SevenNet-0 (machine-learned potential) gives MgMnZn4Se6 (space group P-6) (remark: doubtful: the cell and its end members may not have kept one structure) a mixing energy relative to MgMn5Se6 and MgZn5Se6 in the P-62m structure of -13.77 meV/atom.